{"compound": "[In(C6H4O2)(H2O)4]⁺ in aqueous solution", "system": "octahedral, singlet, ligand bound by 2 phenolic O; ligand, in any protonation state: catecholate", "method": "B3LYP-D4/C-PCM with 12 explicit outer waters", "mean bond length from In to the ligand's phenolic O [Å]": 2.156, "mean In–O(water) bond distance [Å]": 2.217, "number of solute–outer water hydrogen bonds with the solute as donor": 8, "number of hydrogen bonds accepted from outer-sphere water molecules": 5}